Relaxed structures from a DFT study of Fe on Ga's site at the As core of the Frank partial of vacancy type in GaAs (F-43m)

They can include metastable forms and reference structures, such as a clean host or a free molecule. Learned potentials proposed many of the starting structures, and made any amorphous part.

The defect in the dipole's cell (As308FeGa307, charge +1, net moment 4 μB), relaxed in r2SCAN:
616
Lattice="21.3215 -21.2769 -1.8854 20.0624 21.2769 1.9412 0 0 16.0337" pbc="T T T"
Ga 26.287 -11.049 0.031
As 26.29 -8.591 0.034
Ga 28.54 -7.631 0.01
As 33.071 -7.467 0.033
Ga 7.863 -6.645 0.041
As 21.707 -5.308 0.05
As 28.514 -5.221 0.023
Ga 24.009 -4.547 0.041
As 7.906 -4.174 0.029
Ga 30.555 -3.891 0.036
Ga 10.269 -3.631 -0.038
Ga 3.347 -2.961 0.03
As 24.101 -2.113 0.037
Ga 29.545 -1.706 0.036
Ga 26.367 -1.232 0.022
As 3.488 -0.477 0.043
As 37.706 -0.355 0.05
As 19.105 -18.341 0.091
Ga 21.493 -17.579 0.093
As 21.583 -15.117 0.073
Ga 23.941 -14.34 0.061
Ga 16.944 -14.098 0.076
As 23.968 -11.878 0.051
As 16.998 -11.63 0.068
Ga 19.344 -10.946 0.064
Ga 12.43 -10.402 0.076
As 19.376 -8.495 0.059
As 12.443 -7.945 0.085
Ga 21.699 -7.754 0.052
Ga 14.809 -7.38 0.054
Ga 35.273 -6.264 0.054
As 14.84 -4.942 0.05
Ga 17.189 -4.323 0.059
As 35.278 -3.738 0.052
Ga 37.636 -2.851 0.057
As 17.239 -1.902 0.076
Ga 19.557 -1.169 0.062
Ga 12.606 -0.549 0.063
As 12.534 1.853 0.862
Ga 9.507 7.496 1.793
As 7.372 6.157 1.944
As 9.551 9.977 1.861
Ga 11.684 11.32 1.916
Ga 27.464 -14.301 2.036
As 27.477 -11.801 2.04
Ga 29.697 -10.657 2.005
As 29.768 -8.188 2.026
Ga 25.151 -7.773 2.041
Ga 31.893 -6.796 2.04
As 25.152 -5.322 2.042
Ga 27.413 -4.4 2.028
As 31.889 -4.285 2.04
Ga 13.715 -4.076 2.038
As 4.497 -3.84 2.032
Ga 6.883 -3.178 2.036
Ga 34.053 -2.938 2.049
As 27.728 -1.968 2.031
As 13.676 -1.659 2.028
Ga 22.996 -1.251 2.046
As 7.153 -0.67 2.027
As 34.063 -0.309 2.041
Ga 4.801 0.311 2.021
Ga 31.871 0.99 2.03
As 22.987 1.177 2.042
Ga 25.298 1.948 2.032
Ga 18.507 2.106 2.047
As 4.983 2.81 2.006
As 32.156 3.473 2.021
Ga 7.404 3.582 1.994
Ga 34.54 4.031 2.024
As 25.304 4.355 2.022
As 18.532 4.534 2.035
Ga 27.649 4.924 2.02
Ga 20.828 5.308 2.021
As 34.651 6.519 2.012
As 27.728 7.358 2.005
As 14.114 7.669 1.957
As 20.852 7.746 1.996
Ga 30.106 7.862 2.007
Ga 23.168 8.48 1.998
Ga 16.36 8.596 1.976
As 30.125 10.321 1.998
As 23.191 10.923 1.984
As 16.313 11.033 1.959
Ga 25.531 11.602 1.989
Ga 18.62 11.871 1.968
As 25.561 14.05 1.978
As 18.637 14.325 1.958
Ga 20.977 15.104 1.967
As 21.04 17.563 1.96
As 22.684 -18.407 2.101
Ga 17.936 -17.488 2.094
As 25.122 -15.151 2.068
As 18.062 -15.009 2.08
Ga 20.423 -14.276 2.078
As 20.478 -11.812 2.067
As 13.547 -11.333 2.069
Ga 22.814 -11.046 2.058
Ga 15.897 -10.71 2.072
As 22.84 -8.588 2.053
As 15.919 -8.256 2.068
As 8.958 -7.565 2.053
Ga 18.268 -7.618 2.064
Ga 11.307 -6.963 2.06
As 18.292 -5.179 2.064
As 11.317 -4.474 2.063
Ga 20.608 -4.453 2.056
As 20.686 -2.015 2.055
Ga 16.072 -1.062 2.058
Ga 38.946 0.456 2.052
As 16.225 1.332 2.065
Ga 13.988 5.285 2.16
As 11.556 4.803 2.595
As 12.703 1.572 3.354
As 10.856 6.928 3.718
Ga 12.907 8.308 3.929
As 12.893 10.73 3.935
As 15.149 14.255 3.948
As 19.964 20.877 3.95
Ga 26.278 -11.048 4.048
As 26.285 -8.589 4.048
As 12.446 -7.931 4.041
Ga 28.522 -7.604 4.028
As 33.072 -7.465 4.049
As 28.505 -5.204 4.037
Ga 30.554 -3.888 4.042
Ga 3.348 -2.961 4.029
As 17.233 -1.891 4.047
Ga 29.543 -1.706 4.017
Ga 19.552 -1.161 4.045
Ga 26.371 -1.24 4.048
As 3.494 -0.477 4.001
Ga 1.156 0.397 3.996
As 30.532 0.493 4.039
Ga 35.356 0.515 4.037
As 26.398 1.142 4.046
Ga 21.854 2.019 4.041
Ga 15.032 2.131 4.008
As 35.617 3.047 4.032
Ga 3.755 3.65 3.991
As 28.737 4.114 4.043
As 21.914 4.453 4.032
Ga 31.125 4.477 4.038
Ga 24.224 5.191 4.04
Ga 17.448 5.359 4.047
As 31.213 6.936 4.017
Ga 33.576 7.482 4.019
As 24.277 7.621 4.002
As 17.452 7.788 3.997
Ga 26.617 8.274 3.988
Ga 19.749 8.592 4.003
As 26.645 10.709 3.987
As 19.753 11.038 3.979
Ga 29.018 11.25 3.999
Ga 15.136 11.782 3.959
Ga 22.08 11.797 3.985
As 22.119 14.253 3.974
Ga 24.471 14.965 3.984
Ga 17.467 15.133 3.96
As 17.5 17.6 3.95
Ga 19.868 18.4 3.959
As 19.108 -18.341 4.102
Ga 21.495 -17.581 4.106
As 21.582 -15.118 4.086
Ga 23.938 -14.343 4.077
Ga 16.944 -14.103 4.083
As 23.963 -11.88 4.065
As 17 -11.635 4.073
Ga 19.347 -10.947 4.072
Ga 12.437 -10.389 4.058
As 19.379 -8.496 4.067
Ga 21.703 -7.756 4.06
Ga 14.806 -7.348 4.071
Ga 7.858 -6.639 4.059
Ga 35.273 -6.26 4.062
As 21.711 -5.31 4.059
As 14.825 -4.902 4.069
Ga 24.015 -4.551 4.05
Ga 17.181 -4.314 4.063
As 7.895 -4.165 4.063
As 35.277 -3.735 4.052
Ga 37.635 -2.849 4.065
As 24.103 -2.116 4.052
Ga 12.672 -0.75 4.086
As 37.706 -0.353 4.055
Ga 8.229 0.105 4.144
As 19.547 1.27 4.076
As 8.535 2.607 4.056
As 15.185 4.514 4.094
Ga 10.261 -3.639 4.169
Ga 10.982 3.12 4.277
As 10.337 -1.214 4.801
Ga 28.612 1.823 4.8
Ga 9.544 7.347 5.82
As 9.596 9.883 5.848
As 7.346 6.148 5.912
Ga 11.684 11.319 5.937
As 27.488 -11.809 6.045
Ga 29.712 -10.672 5.976
As 29.776 -8.197 6.015
Ga 31.889 -6.78 6.046
As 4.463 -3.851 6.041
As 27.748 -1.971 6.049
Ga 4.656 0.337 6.031
Ga 31.931 0.869 6.041
As 22.936 1.167 6.044
Ga 25.219 1.908 6.036
As 4.945 2.819 6.003
As 32.154 3.41 6.03
Ga 7.359 3.604 6.025
Ga 34.526 4.021 6.035
As 25.343 4.338 6.026
Ga 27.674 5.058 6.024
Ga 20.82 5.296 6.041
As 34.65 6.511 6.026
As 14.003 7.532 5.951
As 27.714 7.456 6.012
As 20.867 7.737 6.002
Ga 30.11 7.883 6.015
Ga 16.26 8.524 5.989
Ga 23.179 8.482 6.005
As 30.134 10.337 6.006
As 23.193 10.923 5.991
As 16.286 10.985 5.967
Ga 25.537 11.584 5.997
Ga 18.596 11.847 5.979
As 25.562 14.038 5.99
As 18.627 14.308 5.967
Ga 20.969 15.096 5.974
As 21.038 17.559 5.964
As 22.688 -18.406 6.117
Ga 17.936 -17.487 6.103
As 25.135 -15.149 6.082
As 18.061 -15.006 6.091
Ga 20.422 -14.274 6.089
Ga 27.489 -14.312 6.058
As 20.478 -11.81 6.078
As 13.536 -11.312 6.075
Ga 22.815 -11.045 6.071
Ga 15.895 -10.718 6.074
As 22.841 -8.586 6.066
As 15.917 -8.269 6.065
Ga 25.153 -7.771 6.057
As 8.973 -7.574 6.059
Ga 18.263 -7.62 6.069
Ga 11.356 -7.088 6.072
As 25.154 -5.321 6.056
As 18.283 -5.183 6.066
As 11.404 -4.657 6.075
Ga 20.599 -4.456 6.059
Ga 27.418 -4.403 6.052
As 31.887 -4.269 6.051
Ga 13.732 -3.986 6.078
Ga 6.828 -3.17 6.063
Ga 34.068 -2.949 6.058
As 20.652 -2.021 6.058
As 13.837 -1.531 6.099
Ga 22.968 -1.261 6.051
Ga 16.194 -1.027 6.072
As 6.914 -0.638 6.084
As 34.124 -0.337 6.05
Ga 38.955 0.454 6.06
As 16.046 1.376 6.114
Ga 18.385 2.116 6.068
As 18.518 4.54 6.068
Ga 13.914 5.087 6.08
As 12.1 3.455 6.396
As 10.375 -1.183 7.33
Ga 28.61 1.825 7.273
As 10.703 6.87 7.863
Ga 12.835 8.209 7.944
As 12.875 10.667 7.942
Ga 28.55 -7.642 8.046
As 7.911 -4.171 8.045
Ga 10.272 -3.616 7.977
Ga 3.348 -2.957 8.047
Ga 26.364 -1.234 8.037
Ga 8.327 0.204 7.959
Ga 1.153 0.398 8.036
As 30.529 0.493 8.039
As 26.395 1.147 8.031
As 19.56 1.262 8.044
As 8.578 2.825 8.048
As 35.618 3.045 8.04
Ga 3.762 3.653 8.009
As 28.735 4.119 8.012
As 21.928 4.45 8.039
Ga 31.124 4.478 8.018
Ga 24.233 5.189 8.015
As 31.212 6.938 8.018
Ga 33.572 7.497 8.023
As 24.277 7.619 8.014
As 17.458 7.787 7.986
Ga 26.616 8.272 8.034
Ga 19.754 8.589 7.994
As 26.642 10.705 8.013
As 19.753 11.035 7.984
Ga 29.013 11.246 8.009
Ga 15.112 11.762 7.961
Ga 22.079 11.794 7.992
As 15.14 14.246 7.956
As 22.111 14.248 7.982
Ga 24.46 14.957 7.987
Ga 17.462 15.13 7.966
As 17.501 17.601 7.957
Ga 19.874 18.403 7.966
As 19.989 20.881 7.957
As 19.106 -18.341 8.11
Ga 21.493 -17.578 8.115
As 21.586 -15.115 8.094
Ga 23.945 -14.34 8.087
Ga 16.945 -14.095 8.093
As 23.973 -11.877 8.074
As 16.998 -11.627 8.083
Ga 26.294 -11.05 8.06
Ga 19.345 -10.943 8.08
Ga 12.43 -10.401 8.092
As 26.295 -8.593 8.059
As 19.375 -8.492 8.075
As 12.444 -7.944 8.101
Ga 21.699 -7.752 8.068
As 33.068 -7.456 8.054
Ga 14.808 -7.376 8.065
Ga 7.864 -6.642 8.058
Ga 35.272 -6.26 8.072
As 21.704 -5.306 8.065
As 28.521 -5.23 8.052
As 14.836 -4.939 8.058
Ga 24.008 -4.547 8.057
Ga 17.185 -4.321 8.074
Ga 30.557 -3.892 8.061
As 35.278 -3.735 8.069
Ga 37.636 -2.85 8.074
As 24.097 -2.112 8.053
As 17.235 -1.901 8.092
Ga 29.544 -1.708 8.057
Ga 19.553 -1.169 8.077
Ga 12.692 -0.581 8.084
As 3.489 -0.472 8.059
As 37.707 -0.354 8.067
Ga 35.357 0.513 8.063
Ga 21.862 2.016 8.051
As 15.13 4.524 8.113
Ga 17.403 5.361 8.075
Ga 14.961 2.123 8.221
Ga 10.697 4.37 8.153
As 12.597 1.76 8.85
Ga 9.472 7.56 9.83
As 14.102 7.662 9.942
As 9.538 10.015 9.908
Ga 11.684 11.335 9.935
Ga 27.411 -4.398 10.047
As 4.5 -3.837 10.048
Ga 6.887 -3.173 10.046
As 27.725 -1.966 10.048
As 7.163 -0.658 10.032
Ga 4.804 0.314 10.036
Ga 31.871 0.99 10.047
Ga 25.295 1.948 10.047
As 4.965 2.815 10.03
As 32.156 3.473 10.038
Ga 7.364 3.61 10.034
Ga 34.541 4.032 10.04
As 25.303 4.356 10.04
Ga 27.649 4.924 10.037
Ga 20.836 5.307 10.041
As 7.36 6.179 9.967
As 34.652 6.52 10.029
As 27.728 7.358 10.022
As 20.855 7.745 10.01
Ga 30.106 7.862 10.024
Ga 23.17 8.481 10.014
Ga 16.348 8.595 9.981
As 30.126 10.32 10.015
As 23.192 10.924 10
As 16.31 11.032 9.97
Ga 25.531 11.604 10.005
Ga 18.618 11.871 9.984
As 25.563 14.052 9.994
As 18.637 14.325 9.974
Ga 20.977 15.105 9.984
As 21.04 17.565 9.976
As 22.685 -18.408 10.124
Ga 17.936 -17.488 10.112
As 25.129 -15.153 10.096
As 18.061 -15.007 10.097
Ga 20.423 -14.275 10.097
Ga 27.475 -14.306 10.077
As 20.477 -11.811 10.084
As 27.482 -11.807 10.074
As 13.546 -11.333 10.085
Ga 22.813 -11.045 10.076
Ga 15.896 -10.706 10.087
Ga 29.713 -10.683 10.075
As 22.838 -8.587 10.07
As 15.916 -8.252 10.084
As 29.776 -8.207 10.072
Ga 25.149 -7.772 10.061
As 8.958 -7.568 10.069
Ga 18.265 -7.615 10.08
Ga 11.306 -6.963 10.075
Ga 31.895 -6.803 10.071
As 25.149 -5.321 10.059
As 18.287 -5.176 10.081
As 11.318 -4.477 10.078
Ga 20.604 -4.45 10.072
As 31.891 -4.29 10.064
Ga 13.725 -4.105 10.069
Ga 34.054 -2.94 10.069
As 20.679 -2.013 10.073
As 13.695 -1.706 10.069
Ga 22.99 -1.25 10.062
Ga 16.076 -1.073 10.088
As 34.063 -0.309 10.059
Ga 38.946 0.456 10.07
As 22.984 1.178 10.058
As 16.254 1.319 10.099
Ga 18.524 2.099 10.073
As 18.546 4.528 10.056
Ga 14.005 5.273 10.126
As 11.583 4.752 10.527
As 12.755 1.495 11.408
As 10.866 6.858 11.699
Ga 12.9 8.286 11.918
As 12.889 10.715 11.945
Ga 3.349 -2.961 12.044
Ga 29.543 -1.705 12.035
As 3.493 -0.478 12.015
Ga 1.155 0.396 12.013
Ga 15.051 2.12 12.037
As 35.616 3.047 12.049
Ga 3.757 3.648 12.023
As 31.213 6.936 12.034
Ga 33.576 7.482 12.036
As 24.277 7.62 12.019
As 17.452 7.79 12.003
Ga 26.617 8.274 12.005
Ga 19.75 8.593 12.014
As 26.644 10.708 12.003
As 19.754 11.039 11.994
Ga 29.018 11.248 12.015
Ga 15.131 11.778 11.971
Ga 22.081 11.798 12.001
As 15.147 14.252 11.963
As 22.12 14.254 11.99
Ga 24.473 14.967 11.999
Ga 17.466 15.132 11.975
As 17.499 17.6 11.967
Ga 19.868 18.4 11.975
As 19.963 20.877 11.966
As 19.106 -18.342 12.119
Ga 21.494 -17.583 12.126
As 21.582 -15.119 12.104
Ga 23.939 -14.345 12.098
Ga 16.942 -14.102 12.099
As 23.96 -11.88 12.083
As 16.998 -11.634 12.089
Ga 26.274 -11.049 12.071
Ga 19.344 -10.946 12.088
Ga 12.437 -10.39 12.074
As 26.282 -8.59 12.067
As 19.376 -8.495 12.083
As 12.446 -7.934 12.057
Ga 21.7 -7.754 12.076
Ga 28.516 -7.6 12.051
As 33.079 -7.489 12.071
Ga 14.807 -7.358 12.096
Ga 7.856 -6.643 12.073
Ga 35.274 -6.27 12.08
As 21.708 -5.309 12.074
As 28.501 -5.2 12.056
As 14.828 -4.914 12.103
Ga 24.011 -4.548 12.065
Ga 17.182 -4.317 12.088
As 7.892 -4.17 12.075
Ga 30.553 -3.888 12.061
As 35.279 -3.742 12.07
Ga 37.635 -2.851 12.082
As 24.1 -2.114 12.067
As 17.233 -1.895 12.08
Ga 19.552 -1.163 12.07
Ga 26.367 -1.236 12.062
Ga 12.689 -0.798 12.135
As 37.705 -0.354 12.072
As 30.532 0.494 12.056
Ga 35.355 0.514 12.054
As 26.397 1.145 12.062
As 19.555 1.268 12.105
Ga 21.859 2.019 12.065
As 8.54 2.592 12.062
As 28.737 4.114 12.06
As 15.187 4.51 12.079
As 21.917 4.453 12.054
Ga 31.125 4.477 12.054
Ga 24.226 5.19 12.06
Ga 17.451 5.361 12.056
Ga 10.258 -3.65 12.184
Ga 8.23 0.092 12.158
Ga 11.001 3.044 12.166
As 10.335 -1.227 12.819
Ga 28.612 1.824 12.816
As 7.374 6.109 13.943
Ga 9.636 7.189 13.883
As 9.636 9.787 13.901
Ga 29.719 -10.69 13.98
As 29.777 -8.21 14.026
Ga 4.651 0.33 14.046
As 4.968 2.808 14.025
As 32.153 3.41 14.047
As 25.344 4.338 14.045
Ga 27.674 5.059 14.042
As 34.649 6.511 14.042
As 27.713 7.456 14.029
As 14.032 7.595 13.955
As 20.864 7.738 14.017
Ga 30.109 7.882 14.032
Ga 23.177 8.481 14.021
Ga 16.292 8.556 14
As 30.133 10.336 14.023
As 23.191 10.922 14.007
As 16.295 11.005 13.981
Ga 11.685 11.284 13.959
Ga 25.535 11.582 14.013
Ga 18.605 11.857 13.994
As 25.56 14.036 14.006
As 18.63 14.315 13.982
Ga 20.972 15.1 13.99
As 21.039 17.56 13.98
As 22.694 -18.408 14.132
Ga 17.934 -17.488 14.119
As 25.143 -15.155 14.097
As 18.058 -15.007 14.106
Ga 20.418 -14.275 14.104
Ga 27.503 -14.325 14.075
As 20.474 -11.811 14.094
As 27.49 -11.819 14.059
As 13.536 -11.313 14.092
Ga 22.809 -11.043 14.086
Ga 15.895 -10.722 14.094
As 22.837 -8.585 14.081
As 15.919 -8.274 14.088
Ga 25.146 -7.768 14.07
As 8.971 -7.575 14.076
Ga 18.264 -7.623 14.088
Ga 11.355 -7.094 14.089
Ga 31.891 -6.793 14.059
As 25.15 -5.317 14.07
As 18.286 -5.187 14.087
As 11.403 -4.663 14.092
Ga 20.601 -4.458 14.079
Ga 27.411 -4.392 14.064
As 31.888 -4.28 14.065
Ga 13.732 -3.994 14.112
As 4.46 -3.856 14.057
Ga 6.824 -3.18 14.076
Ga 34.068 -2.954 14.074
As 20.656 -2.023 14.079
As 27.745 -1.962 14.062
Ga 22.971 -1.261 14.07
Ga 16.186 -1.025 14.1
As 6.903 -0.654 14.09
As 34.124 -0.339 14.067
Ga 38.954 0.453 14.077
Ga 31.931 0.869 14.057
As 22.941 1.166 14.066
As 16.045 1.382 14.148
Ga 25.222 1.909 14.056
Ga 18.389 2.12 14.094
Ga 7.405 3.571 14.072
Ga 34.526 4.022 14.052
As 18.509 4.544 14.085
Ga 13.986 5.179 14.058
Ga 20.815 5.297 14.059
As 13.829 -1.536 14.158
As 11.865 3.966 14.244
As 10.328 -1.195 15.346
Ga 28.612 1.826 15.289
As 10.826 6.62 15.942
Ga 8.278 0.197 15.981
Ga 3.774 3.645 16.024
As 28.736 4.12 16.029
Ga 31.125 4.478 16.035
Ga 24.231 5.189 16.032
As 31.212 6.937 16.035
Ga 33.571 7.496 16.04
As 24.274 7.619 16.031
As 17.458 7.793 16.005
Ga 12.855 8.162 15.981
Ga 19.755 8.59 16.013
As 12.876 10.634 15.964
As 26.641 10.704 16.029
As 19.753 11.036 16.001
Ga 29.012 11.245 16.026
Ga 15.112 11.749 15.982
Ga 22.079 11.793 16.009
As 15.141 14.236 15.974
As 22.109 14.246 15.998
Ga 24.458 14.953 16.004
Ga 17.462 15.126 15.984
As 17.5 17.598 15.975
Ga 19.874 18.402 15.983
As 19.988 20.879 15.974
Ga 1.154 0.397 16.052
As 30.53 0.495 16.055
Ga 35.356 0.513 16.079
As 26.398 1.149 16.05
As 19.562 1.262 16.065
Ga 21.864 2.017 16.071
As 8.661 2.741 16.067
As 35.616 3.044 16.056
As 21.924 4.451 16.056
As 15.087 4.561 16.137
Ga 17.386 5.366 16.088
Ga 26.615 8.271 16.05
Ga 14.938 2.169 16.228
Fe 10.908 4.027 16.354
